Calculated properties

formula & space group & theory & volume per atom [Å³ per atom] \\
\hline
Cu$_3$TlSe$_2$ & C2/m, no. 12 & r2SCAN50 & 20 \\